First-principles data

| crystal | space group | functional | result |
|---|---|---|---|
| InAg5Mg7 | Imm2, No. 44 | DFT-r2SCAN | width of the hyperbolic frequency range 0.00 eV; absorptive part ε_2 of the interband dielectric function averaged from 800 to 2500 nm 90 |
| La2Pt2Au | P4/mbm | DFT-r2SCAN | ε″ (interband, 0.5 eV) 58; ε″ (interband, 0.75 eV) 38; ε″ (interband, 1 eV) 44; ε″ (interband, 1.25 eV) 24; ε″ (interband, 1.5 eV) 15; ε″ (interband, 2 eV) 12 |
| ZrCaK2Se4 | P2/m, No. 10 | r²SCAN+rVV10 | average Bader charge of K 0.79 e; average Bader charge of Ca 1.48 e; average Bader charge of Zr 2.10 e; average Bader charge of Se -1.29 e |
| FeTiSi | Pnma, No. 62 | DFT-r2SCAN | plasma energy 1.65 eV; rms Fermi velocity ⟨v_F²⟩^(1/2) 2.46 ×10⁵ m/s; ρλ 48.1 ×10⁻¹⁶ Ω m²; lowest plasma frequency ω_p 1.56 eV; ħω_p (max) 1.74 eV; resistivity–mean free path product along the best axis 43.8 ×10⁻¹⁶ Ω m² |